First-principles data

Q: What does BEEF-vdW give for the (001) facet of orthorhombic Zr$_{2}$Pd$_{2}$Au (Cmcm, no. 63) (thickness t = 7.3 Å)?
A: The work function φ is 4.16 eV.

Task: estimate the vdW-DF-cx result for Ti6In2Se (Fm-3m) (remark: doubtful: it includes the strain energy of another functional's geometry).
Answer: E$_{f}$ -0.35 eV/atom

Task: estimate the r2SCAN meta-GGA result for In substituting for Ru in tetragonal Ru$_{2}$IrCuAl$_{2}$ (P4/mmm, no. 123) (1/8 substitution).
Answer: lattice parameter a 2.973 angstrom, c-axis length 9.121 angstrom, average nearest-neighbor distance at the 8-coordinate dopant site 2.701 angstrom and relative change in volume per atom 2.344 %

Q: What does MS2 give for the (001) facet of tetragonal BeP$_{2}$ (P4$_{1}$2$_{1}$2, no. 92) (thickness t = 17.0 Å) (remark: doubtful: it includes the strain energy of another functional's geometry)?
A: The surface energy σ is 0.82 J/m^2.

Q: What does r2SCAN meta-GGA give for orthorhombic Y$_{5}$SbBi$_{4}$ (Immm, no. 71)?
A: The density of states within about 0.2 eV of the Fermi energy is 0.115 states/eV per atom.

Q: What does DFT-LDA give for cubic Ta$_{2}$CrRu (Fm$\bar{3}$m, no. 225)?
A: The density of states within about 0.4 eV of the Fermi energy is 0.429 states/eV per atom.

Task: estimate the DFT (PBEsol) result for Al substituting for Ge (next to 1 S and 2 Se) in Ge7S3SeTe3 (P1) (1 in 14).
Answer: lattice parameter a 3.954 angstrom, unit-cell edge length b 4.183 angstrom, c-axis length 19.72 angstrom, average nearest-neighbor distance at the 3-coordinate dopant site 2.414 angstrom and relative change in volume per atom -0.078 %

Q: What does TASK give for the (010) surface of Mg2Ta2O7 (P-1) (15.4 Å film)?
A: The electron affinity χ is 1.73 eV.

Task: estimate the HSE06 hybrid DFT result for the (010) facet of orthorhombic Li$_{3}$BrI$_{2}$ (Imm2, no. 44) (thickness t = 13.1 Å).
Answer: computed lowest direct bandgap 5.367 eV

Task: estimate the r2SCAN meta-GGA result for the (11$\bar{2}$0) facet of trigonal Ba$_{2}$SnTe$_{3}$ (P$\bar{3}$m1, no. 164) (thickness t = 11.9 Å).
Answer: ionization energy 3.87 eV

Task: estimate the MS1 result for triclinic ordered AgInSe$_{1.25}$S$_{0.75}$ (P1, no. 1) (remark: doubtful: it includes the strain energy of another functional's geometry).
Answer: AgInS$_{2}$–AgInSe$_{2}$ mixing energy (Pna21 endmembers as reference) 2.913 meV atom⁻¹

Q: What does r2SCAN meta-GGA give for Br substituting for Te (site 6 of 7) in monoclinic CdHg$_{6}$Te$_{7}$ (Cm, no. 8) (1/21 substitution)?
A: The lattice parameter a is 8.118 angstrom, the unit-cell edge length b is 4.687 angstrom, the c-axis length is 26.48 angstrom, the average nearest-neighbor distance at the 4-coordinate dopant site is 3.116 angstrom and the relative change in volume per atom is 0.867 %.

Q: What does DFT-LDA give for Hf substituting for Zr (site 2 of 2) in monoclinic Sr$_{2}$Zr$_{3}$O$_{8}$ (C2/m, no. 12) (1/6 substitution) (remark: doubtful: it includes the strain energy of another functional's geometry)?
A: The ΔE$_{sub}$ is -0.37 eV.

Task: estimate the HSE12 result for the (010) surface of Y6C2PS3 (C2/m) (5.6 Å film).
Answer: density of states within about 0.2 eV of the Fermi energy 0.171 states/eV per atom

Task: estimate the vdW-DF2 result for RuPd2Pt6 (Immm) (remark: doubtful).
Answer: density of states within about 0.4 eV of the Fermi energy 1.518 states/eV per atom, largest on-site spin moment 1.861 Bohr magnetons and RuPt$_{8}$–RuPd$_{8}$ mixing energy (I4/mmm endmembers as reference) -22.72 meV atom⁻¹

Q: What does r2SCAN+SOC give for cubic Laves phase TiCo$_{2}$?
A: The density of states within about 0.4 eV of the Fermi energy is 1.324 states/eV per atom.